We ran transition-state theory on optB88-vdW//r2SCAN+rVV10 (no better than guessing on published processes) on the initial uptake of tricarbonyl(trimethylenemethane)ruthenium after the inhibitor C6H6 (100 Pa; a full layer wherever it stays) on clean Ru(0001) surface versus an a-SiO2 surface with 4.1 OH groups per nm² (at 10 Pa precursor) (remark: r2SCAN+rVV10 missed its lab check on sticking probabilities; first steps on ideal surfaces, not a film's selectivity; one patch of a glass that a learned potential made; the reference surface relaxed to a lower form; the slab has a lower form; this approach missed its lab check on selectivity; uptake on Ru(0001) is rough) and found that its log10 of the Ru(0001)/SiO2 uptake rate ratio at 150 °C is -5.7.